Formula, Symmetry, Case, Functional, Remark, Result
clean (0001) surface of ruthenium, -, "N atom (bonded to 2 C and Ta) of intact adsorbed Ta(NtBu)(NEt2)3, surface coverage 0.63 nm⁻²", r2SCAN ΔSCF on r2SCAN+rVV10 geometries, "its lab check passed, but had no case like this", BE(N 1s) relative to the Fermi edge with single-line experimental calibration 397.70 eV
ferroelectric lithium niobate, -, Ni-on-Nb substitution, DFT-r2SCAN, this charge state isn't settled, Bader charge of the Ni atom in charge state +3 1.60 e; Bader charge of the Ni atom in charge state +2 1.58 e; Bader charge of the Ni atom in charge state +1 1.58 e; Bader charge of the Ni atom in charge state -1 1.61 e; Bader charge of the Ni atom in charge state -2 1.52 e; Bader charge of the Ni atom in charge state -3 1.37 e
vapor-phase ligand metathesis of YCl3 with Zn(C2H5)2 giving Y(C2H5)Cl2 and Zn(C2H5)Cl, -, -, collision-limit rate theory on PBE0-D3(BJ)//ωB97X-D3(BJ), "not checked against measurements; no saddle was found, and the real rate may be far lower", log10 of an upper limit on the rate constant (cm³ molecule⁻¹ s⁻¹) at 100 °C in the high-pressure limit -17.5; log10 of an upper limit on the rate constant (cm³ molecule⁻¹ s⁻¹) at 200 °C in the high-pressure limit -15.7; log10 of an upper limit on the rate constant (cm³ molecule⁻¹ s⁻¹) at 300 °C in the high-pressure limit -14.5; log10 of an upper limit on the rate constant (cm³ molecule⁻¹ s⁻¹) at 400 °C in the high-pressure limit -13.6
cubic BAs, F-43m, Er on B's site, DFT-r2SCAN, -, unpaired electron count excluding 4f shells at charge +2 0.0; unpaired electron count excluding 4f shells at charge +1 1; unpaired electron count excluding 4f shells at charge 0 0.0
quartz (silica), #154, "Zr-on-Si substitution next to a Zr-on-Si substitution, charge +1, spin 1/2, about C1 symmetry, nucleus: Zr with 6 O at 1.90 to 2.83 Å, part of the defect, 2.17 Å from the atom with the most spin", DFT-HSE06, the isotropic part is numerically unsure by about 3 MHz; the isotropic part lacks core polarization, ⁹¹Zr hyperfine interaction tensor eigenvalue closest to zero 18.6 MHz; ⁹¹Zr principal hyperfine coupling constant of intermediate magnitude 19.2 MHz; ⁹¹Zr principal hyperfine coupling constant of largest magnitude 19.6 MHz
(111) face of bare rhodium, -, "ordered monolayer of the alkyne C14H26 (R-C≡CH → RCC* + ½ H2, R = dodecyl), 4.02 × 10¹⁴ molecules/cm², 1 per cell", BEEF-vdW on rev-vdW-DF2 geometries, not checked against measurements, reaction energy per molecule relative to the uncoated surface and gas-phase molecules (negative = favorable) -2.23 eV; Φ_bare 5.36 eV
monoclinic HfO2, P21/c, "Sr on Hf's site next to W on Hf's site, charge -2, spin 1, about C1 symmetry, nucleus: Hf with 7 O at 2.04 to 2.24 Å, 3.39 Å from the atom with the most spin", r2SCAN on HSE06 geometries, hardly checked against measurements for such a metal; the isotropic part lacks core polarization, A_iso(¹⁷⁷Hf) 8.21 MHz; ¹⁷⁷Hf dipolar HFC A_dip (A∥ = A_iso + 2A_dip) 0.21 MHz
barium fluoride (BaF2), #225, "CaF2-type, under uniaxial tensile stress along [100]", DFT-r2SCAN, -, volume strain ε_V in tension at ε = 15% 5.5 %